Computed values

r²SCAN run on Hf6ZrAl [No. 38] finished: average Bader volume of Hf = 21.6 Å^3, average Bader volume of Zr = 19.5 Å^3, average Bader volume of Al = 23.0 Å^3
r²SCAN run on Cs2CrO4 [Pnma] finished: average Bader volume of Cs = 34.7 Å^3, average Bader volume of Cr = 7.1 Å^3, average Bader volume of O = 18.2 Å^3
r²SCAN run on PbCd2O4 [No. 55] finished: average Bader volume of Pb = 13.7 Å^3, average Bader volume of Cd = 14.5 Å^3, average Bader volume of O = 12.8 Å^3
r²SCAN run on La12Y3Sc [P4/mmm] finished: average Bader volume of La = 37.7 Å^3, average Bader volume of Y = 34.8 Å^3, average Bader volume of Sc = 32.7 Å^3